ZrTiO4 (P-4m2, tetragonal) (at 6 GPa) was studied in GGA-PBEsol, where its V/N equals 10.1 Å³ per atom.
Within GFN1-xTB (tight binding), Si3C5 (P-43m, cubic) is found to have a V/N of 9.7 Å³ per atom.
MoReS4 (P-3m1, trigonal) was studied in rev-vdW-DF2, where its density of states within about 0.4 eV of the Fermi energy equals 0.469 states/eV per atom.
Rb3NiPb4 (Pmmn, orthorhombic) was studied in GGA-PBE, where its lattice constant a equals 7.390 angstrom, its b-axis length equals 13.95 angstrom and its unit-cell parameter c equals 6.384 angstrom.
Al2NP (P-6m2, hexagonal) was studied in optB88-vdW (remark: doubtful: it relaxed to a cell whose proportions differ from the given one's by over 8%), where its hole effective mass mh* harmonically averaged over directions equals 1.466 m₀.
SnWO5 (Pmn21) (-2% biaxial strain in the (001) plane) was studied in vdW-DF2, where its me* equals 0.53 m₀.
GeO2 (Fm-3m) was studied in GGA-PBE, where its crystal density equals 6.147 g/cm3, its mean nearest-neighbour distance equals 2.094 angstrom, its lattice constant a equals 4.835 angstrom and its minimum nearest-neighbour distance for Ge equals 2.094 angstrom. Experimentally, GeO2 (tetragonal, P42/mnm) has a density of 6.239 g/cm³ (298 K).
Within DFT-LDA, ZnSiAs2 (P4/mmm, tetragonal) (remark: doubtful) is found to have a mean Fermi speed of 9.625 10⁵ m/s.
wurtzite CuCl (P63mc, hexagonal) was studied in r²SCAN, where its minimum optical phonon frequency ω_min at the Γ point (imaginary modes negative) equals 43.48 cm-1.
GaIn3O6 (Cm) was studied in GGA-PBE, where its theoretical Eg equals 0.97 eV.
Within PBE+D3, AuAgO8Br2 (R3m, rhombohedral) (remark: doubtful: it includes the strain energy of another functional's geometry) is found to have a ΔHf of 0.50 eV atom⁻¹.
Within SevenNet-l3i5 (machine-learned potential), NaSr2TaS6 (Fm-3m, cubic) is found to have a ΔHf of -1.08 eV atom⁻¹.